Computed values

With PBE0-D3(BJ)//ωB97X-D3(BJ), we obtain for the gas-phase DEA channel SiH(CF₃) + e⁻ → SiH⁻ + CF₃ (remark: not checked against measurements) a thermochemical threshold at 0 K of 1.50 eV. Calculations on electron-impact dissociative attachment of Ga(GeH₃)Cl₂ gas forming Ga(GeH₃)Cl and Cl⁻ with ωB97M-V//ωB97X-D3(BJ) (remark: not checked against measurements) yield a thermochemical threshold at 0 K of 0.64 eV. Calculations on the gas-phase ion-pair formation e⁻ + V(OMe)3 → V(OMe)2⁺ + OCH3⁻ + e⁻ with B2GP-PLYP-D3(BJ)//ωB97X-D3(BJ) (remark: not checked against measurements) yield a thermochemical threshold at 0 K of 8.91 eV. Calculations on the electron-impact fragmentation of SnFI gas into the cation SnI⁺ and the atomic anion F⁻ with B2GP-PLYP-D3(BJ)//ωB97X-D3(BJ) (remark: not checked against measurements) yield a thermochemical threshold at 0 K of 8.51 eV. Calculations on the gas-phase DEA channel TiCl₄(AsH₃) + e⁻ → TiCl₄⁻ + AsH₃ with B2GP-PLYP-D3(BJ)//ωB97X-D3(BJ) (remark: not checked against measurements) yield a thermochemical threshold at 0 K of -2.48 eV. With B2GP-PLYP-D3(BJ)//ωB97X-D3(BJ), we obtain for the gas-phase dissociative electron attachment e⁻ + CaO → Ca + O⁻ (remark: not checked against measurements) a thermochemical threshold at 0 K of 2.48 eV. Calculations on dissociative ionization of gaseous SOCl₂ into SCl₂ + O⁺ + 2 e⁻ by electron impact with B2GP-PLYP-D3(BJ)//ωB97X-D3(BJ) (remark: not checked against measurements) yield a thermochemical threshold at 0 K of 17.97 eV. With PBE0-D3(BJ)//ωB97X-D3(BJ), we obtain for the gas-phase ion-pair formation e⁻ + MgH(OiPr) → Mg(OiPr)⁺ (rearranged) + H⁻ + e⁻ (remark: not checked against measurements) a thermochemical threshold at 0 K of 9.36 eV. Calculations on the gas-phase dissociative ionization e⁻ + Ta(NEt)F3 → Ta(NEt)F2 + F⁺ + 2 e⁻ with PBE0-D3(BJ)//ωB97X-D3(BJ) (remark: not checked against measurements) yield a thermochemical threshold at 0 K of 23.79 eV. Calculations on electron-impact dissociative attachment of RuOF₃ gas forming RuF₃ and O⁻ with PBE0-D3(BJ)//ωB97X-D3(BJ) (remark: not checked against measurements) yield a thermochemical threshold at 0 K of 2.45 eV. With ωB97M-V//ωB97X-D3(BJ), we obtain for the gas-phase ion-pair formation e⁻ + SeF3 → SeF2⁺ + F⁻ + e⁻ (remark: not checked against measurements) a thermochemical threshold at 0 K of 9.15 eV. Calculations on the gas-phase dissociative electron attachment e⁻ + PdO(OH) → Pd(OH)⁻ + O with CCSD(T)//ωB97X-D3(BJ) (remark: not checked against measurements) yield a thermochemical threshold at 0 K of 1.33 eV. Calculations on the gas-phase dissociative ionization e⁻ + YHEt2 → YHEt + C2H5⁺ + 2 e⁻ with B2GP-PLYP-D3(BJ)//ωB97X-D3(BJ) (remark: not checked against measurements) yield a thermochemical threshold at 0 K of 10.87 eV. Calculations on the gas-phase dissociative ionization e⁻ + InMe(OMe) → In(OMe) + CH3⁺ + 2 e⁻ with r²SCAN-D4//ωB97X-D3(BJ) (remark: not checked against measurements) yield a thermochemical threshold at 0 K of 10.79 eV. Calculations on the gas-phase dissociative ionization e⁻ + V(vinyl)Cl3 → VCl3 + C2H3⁺ + 2 e⁻ with B2GP-PLYP-D3(BJ)//ωB97X-D3(BJ) (remark: not checked against measurements) yield a thermochemical threshold at 0 K of 10.93 eV. Calculations on the gas-phase electron–GeHI₃ collision process yielding the GeI₃⁺ fragment ion, a neutral H atom and 2 free electrons with ωB97M-V//ωB97X-D3(BJ) (remark: not checked against measurements) yield a thermochemical threshold at 0 K of 10.60 eV.